Calculated properties

ZrO₂ (polar orthorhombic Pca2₁) doped with Pr on 6.25% of the cation sublattice and charge-balanced by vacancies on 1.56% of O sites, zero external stress, single Zr₃₀Pr₂O₆₃ SQS cell, concerted ferroelectric switching by O migration across the cation layers via Pbcm / r²SCAN (remark: the same calculation in r2SCAN+rVV10 missed its lab check; real films switch at far lower fields) / intrinsic coercive field from the path's steepest slope (forward) 15.0 MV/cm / intrinsic coercive field from the path's steepest slope (backward) 14.5 MV/cm
wurtzite BeO with Zn on 41.7% of the cation sites, stress-free, one quasi-random Be28Zn20O48 cell, uniform polarization reversal through the layered hexagonal structure / LDA (remark: the same calculation in r2SCAN+rVV10 missed its lab check; real films switch at far lower fields) / intrinsic coercive field from the path's steepest slope (forward) 38.8 MV/cm / intrinsic coercive field from the path's steepest slope (backward) 38.9 MV/cm
ZrO₂:Ce (Pca2₁, Ce on 12.5% of cation sites), (111) film with ε_xx = ε_yy = +2% in the film plane, one Zr₂₈Ce₄O₆₄ SQS supercell, homogeneous reversal via space group Pbcm, O atoms traversing the cation planes / r²SCAN+rVV10 (remark: this method missed its lab check; real films switch at far lower fields) / intrinsic coercive field from the path's steepest slope (forward) 13.4 MV/cm / intrinsic coercive field from the path's steepest slope (backward) 13.6 MV/cm
polar orthorhombic (Pca21) HfO2 with Nd on 6.25% of the cation sites and compensating vacancies on 1.56% of the O sites, (111) film at -2% biaxial strain, one quasi-random Hf30Nd2O63 cell, uniform polarization reversal with oxygen crossing the cation planes, through Pbcm / LDA (remark: the same calculation in r2SCAN+rVV10 missed its lab check; real films switch at far lower fields) / intrinsic coercive field from the path's steepest slope (forward) 15.8 MV/cm / intrinsic coercive field from the path's steepest slope (backward) 17.0 MV/cm